{"formula": "hydrogen-covered AlN(0001)", "case": "reaction H2O(g) + H* → OH* + H2(g) (exchange with a surface group; the molecule's H atom bonds to the surface group's H atom, and the rest of the molecule stays on the surface) at a surface Al atom, three out of four top-layer atoms carry H, 1.00 nm² simulation cell", "xc": "HSE06-D3(BJ)//r2SCAN+rVV10", "remark": "not checked against measurements", "pre-reaction adsorption energy, negative when bound [eV]": -2.13, "reaction energy with both reactants and products at infinite separation [eV]": -1.60, "reaction energy from separated reactants to adsorbed products, before desorption [eV]": -1.68, "desorption energy of the gas-phase product [eV]": 0.09}